Simulation summary

* WC (space group Cmcm): DFT-PBE density of states within about 0.2 eV of the Fermi level 0.426 states/eV per atom, mean Fermi velocity 7.066 10⁵ m/s
* NiCoSi4, film, in (100) orientation,, ≈8-Å-thick layer, film plane {110} in the underlying cubic frame, outermost Co exchanged for Ru: DFT-PBEsol density of states within about 0.2 eV of the Fermi level 0.450 states/eV per atom
* Pd3Ag (space group I4/mmm): DFT-PBEsol density of states within about 0.2 eV of the Fermi level 1.291 states/eV per atom, mean Fermi velocity 2.538 10⁵ m/s
* monoclinic W6C5(010) surface (space group C2/m, No. 12), d_slab = 13.7 Å: DFT-PBEsol density of states within about 0.2 eV of the Fermi level 0.450 states/eV per atom
* tetragonal Al4CuRh(100) surface (space group I422, No. 97), d_slab = 6.0 Å: DFT-PBEsol density of states within about 0.2 eV of the Fermi level 0.631 states/eV per atom
* hexagonal CuCo(11-20) surface (space group P-6m2, No. 187), d_slab = 4.9 Å: DFT-PBEsol density of states within about 0.2 eV of the Fermi level 1.163 states/eV per atom, largest spin moment on one atom 1.819 μB
* monoclinic NiCoGeSi(001) surface (space group P21, No. 4), d_slab = 4.5 Å: DFT-PBE density of states within about 0.2 eV of the Fermi level 0.623 states/eV per atom
* monoclinic CuAl2(001) surface (space group P2/m, No. 10), d_slab = 19.6 Å: DFT-PBE density of states within about 0.2 eV of the Fermi level 0.336 states/eV per atom
* trigonal SnSeTe(11-20) surface (space group P3m1, No. 156), d_slab = 8.3 Å: DFT-PBEsol density of states within about 0.2 eV of the Fermi level 0.455 states/eV per atom
* CuAl, film, in (001) orientation,, with a thickness of about 13 Å, orientation given in the ordered crystal's own axes: DFT (LDA) density of states within about 0.2 eV of the Fermi level 0.262 states/eV per atom
* orthorhombic Ta3CN2(010) surface (space group Imm2, No. 44), d_slab = 9.0 Å: DFT-PBEsol density of states within about 0.2 eV of the Fermi level 0.503 states/eV per atom
* tetragonal MoW2Si6 (space group I4/mmm, No. 139): DFT-PBEsol density of states within about 0.2 eV of the Fermi level 0.088 states/eV per atom, shear modulus (Hill average) 196.9 GPa, Young's modulus (Hill average) 458.9 GPa, elastic constant C11 432.5 GPa, elastic constant C12 126.2 GPa, elastic constant C13 98.96 GPa
* rhombohedral NbSSe (space group R3m, No. 160), two-dimensional structure, 4-layer: PBE+D3(BJ) density of states within about 0.2 eV of the Fermi level 0.888 states/eV per atom
* cubic ordered Nb0.5Ta0.5Mo(110) surface (space group Fm-3m, No. 225), d_slab = 9.0 Å: WC density of states within about 0.2 eV of the Fermi level 0.917 states/eV per atom
* MoSi2-type ZnTi2(110) surface, d_slab = 10.6 Å: DFT (LDA) density of states within about 0.2 eV of the Fermi level 1.368 states/eV per atom
* In, film, in (111) orientation,, slab thickness of about 9 Å: DFT-PBE (remark: doubtful) density of states within about 0.2 eV of the Fermi level 0.376 states/eV per atom
* tetragonal LaC2(110) surface, d_slab = 11.2 Å: DFT (r2SCAN) density of states within about 0.2 eV of the Fermi level 0.360 states/eV per atom
* rhombohedral ZnCu(10-10) surface (space group R-3m, No. 166), d_slab = 4.5 Å: DFT-PBEsol (remark: doubtful) density of states within about 0.2 eV of the Fermi level 0.367 states/eV per atom
* orthorhombic Ti2CN(010) surface (space group Pmmn, No. 59), d_slab = 6.4 Å: DFT-PBEsol density of states within about 0.2 eV of the Fermi level 0.297 states/eV per atom
* cubic PtZn (space group P213, No. 198): DFT-PBEsol density of states within about 0.2 eV of the Fermi level 0.400 states/eV per atom
* Zr3Al (space group P63/mmc): optB86b-vdW density of states within about 0.2 eV of the Fermi level 0.843 states/eV per atom
* ZrTe2 (space group P-3m1), sheet, 2 layers: rSCAN density of states within about 0.2 eV of the Fermi level 0.268 states/eV per atom
* hexagonal Cd3Sc(0001) surface (space group P63/mmc, No. 194), d_slab = 4.8 Å: DFT (r2SCAN) density of states within about 0.2 eV of the Fermi level 1.107 states/eV per atom
* orthorhombic Pt3Ta(100) surface (space group Pmmn, No. 59), d_slab = 6.8 Å: DFT-PBEsol density of states within about 0.2 eV of the Fermi level 0.406 states/eV per atom